DFT results

Q: What does optB88-vdW give for a neutral hydrogen interstitial in HfTiSi4 (space group Pmma) (48-atom cell, from the pure elements) (remark: doubtful: it includes the strain energy of another functional's geometry)?
A: The defect formation energy is 1.2 eV.

Q: What does SCAN give for the neutral aluminum vacancy (4-fold site) in Ba2MgAl3Ge4 (space group P-4m2) (30-atom cell, from the pure elements) (remark: doubtful: it includes the strain energy of another functional's geometry)?
A: The defect formation energy is -0.4 eV.

Task: estimate the r2SCAN meta-GGA result for a neutral Pd vacancy (next to 9 Au and 3 Pd) in Pd3Au4 (space group Immm) (35-atom cell).
Answer: near-Fermi-level density of states (DOS, window half-width ≈ 0.4 eV) 0.595 states/eV per atom

Q: What does PBEsol+DMFT give for Mn substituting for Ag in K2AgAs (space group Cmcm) (25% Mn)?
A: The largest lasting magnetic moment of any d shell in the paramagnetic regime is 4.190 μB and the largest instantaneous d-shell magnetic moment is 4.258 μB.

Q: What does r2SCAN meta-GGA give for bismuth-site tin in Ba2In2Bi2P (space group C2/m) (1 in 8)?
A: The near-Fermi-level density of states (DOS, window half-width ≈ 0.4 eV) is 0.281 states/eV per atom.

Task: estimate the DFT (PBEsol) result for iridium-site rhenium in Mo3Ir (space group Pm-3n) (1 in 8).
Answer: energy of substitution 0.3 eV

Q: What does r2SCAN+rVV10 give for tin-site cadmium in Cu10Sn3 (space group P6_3/m) (1 in 6) (remark: doubtful)?
A: The energy of substitution is 0.0 eV.

Q: What does HSE06 hybrid DFT give for the (110) face of CaZr4Zn5 (space group P4/mmm) (7.1 Å film)?
A: The near-Fermi-level density of states (DOS, window half-width ≈ 0.2 eV) is 0.697 states/eV per atom.